First-principles data

CrPAs [C2/m], +4.5% shear strain between [010] and [001] / PBEsol / mean distance to the nearest neighbour: 2.337 Å / shortest distance from As to its first shell of neighbours: 2.438 Å / longest distance from As to its first shell of neighbours: 2.807 Å